Computed values

At the DFT (r2SCAN) level, an O atom (bonded to 2 In and 1 Ga; 3.98 Å from the defect) at interstitial H (charge +1; as a hydroxyl; nearest metals Ga at 2.4 Å, Ga at 2.6 Å, In at 2.7 Å, In at 2.8 Å and In at 2.8 Å) in amorphous InGaZnO4 (remark: such values missed their lab check; a learned potential made the glass) shows a C_Q(¹⁷O) of 3.55 MHz and an EFG tensor asymmetry of 0.40.